Simulation summary

Within LC-ωPBE-D3(BJ)/SMD//B3LYP-D4 with no outer waters, the aqueous-phase ligand exchange [Ce(C2O4)(H2O)6]⁺ + C2O4²⁻ → [Ce(C2O4)2(H2O)4]⁻ + 2 H2O (ligand, in any protonation state: oxalate) (remark: the same calculation in ωB97M-V/SMD missed its lab check; the method's mean absolute error on like measurements is 8.8 log units) is found to have a log K for binding at 25 °C of 10.3.

the aqueous equilibrium [Cu(C2H7NO)(H2O)4]²⁺ + C2H7NO ⇌ [Cu(C2H7NO)2(H2O)2]²⁺ + 2 H2O (ligand, in any protonation state: ethanolamine) was studied in r2SCAN-D4/SMD//B3LYP-D4 with 12 explicit outer waters (remark: the same calculation in ωB97M-V/SMD missed its lab check; the method's mean absolute error on like measurements is 1.9 log units), where its log K for binding at 25 °C equals 6.1.

Within ωB97M-V/SMD//B3LYP-D4 with 12 explicit outer waters, the aqueous-phase ligand exchange equilibrium [Fe(NH3)5(H2O)]³⁺ + NH3 ⇄ [Fe(NH3)6]³⁺ + H2O (remark: this method missed its lab check; the method's mean absolute error on like measurements is 1.8 log units) is found to have a log K for binding at 25 °C of 3.2 and a standard free energy of reaction (ΔG°_r, 25 °C) of -18.1 kJ mol⁻¹.

the conversion of aqueous [Zn(H2O)6]²⁺ to [Zn(C2H2N3)(H2O)5]⁺ by uptake of C2H2N3⁻ and loss of H2O (ligand, in any protonation state: 1,2,4-triazole) was studied in PBE0-D3(BJ)/SMD//B3LYP-D4 with no outer waters (remark: the same calculation in ωB97M-V/SMD missed its lab check; the method's mean absolute error on like measurements is 8.8 log units), where its log K for binding at 25 °C equals 9.6.

Within ωB97M-V/C-PCM//B3LYP-D4 with no outer waters, the aqueous equilibrium [Fe(H2O)6]³⁺ + C6H4N3⁻ ⇌ [Fe(C6H5N3)(OH)(H2O)4]²⁺ + H2O (ligand, in any protonation state: benzotriazole) (remark: the same calculation in ωB97M-V/SMD missed its lab check) is found to have a log K for binding at 25 °C of 28.5.

the conversion of aqueous [Co(H2O)6]²⁺ to [Co(CN)(H2O)5]⁺ by uptake of CN⁻ and loss of H2O (ligand, in any protonation state: cyanide) was studied in PBE0-D3(BJ)/SMD//B3LYP-D4 with 12 explicit outer waters (remark: the same calculation in ωB97M-V/SMD missed its lab check; the method's mean absolute error on like measurements is 2.2 log units), where its log K for binding at 25 °C equals 9.2.

Within LC-ωPBE-D3(BJ)/SMD//B3LYP-D4 with no outer waters, the formation of [Ru(C5H7O2)(H2O)4]²⁺ and 2 H2O from [Ru(H2O)6]³⁺ and C5H7O2⁻ in aqueous solution (ligand, in any protonation state: acetylacetonate) (remark: the same calculation in ωB97M-V/SMD missed its lab check; the method's mean absolute error on like measurements is 8.8 log units) is found to have a log K for binding at 25 °C of 29.4.

Within PBE0-D3(BJ)/SMD//B3LYP-D4 with no outer waters, the aqueous equilibrium [In(H2O)6]³⁺ + HO2⁻ ⇌ [In(HO2)(H2O)5]²⁺ + H2O (ligand, in any protonation state: peroxide) (remark: the same calculation in ωB97M-V/SMD missed its lab check; the method's mean absolute error on like measurements is 8.8 log units) is found to have a log K for binding at 25 °C of 18.1.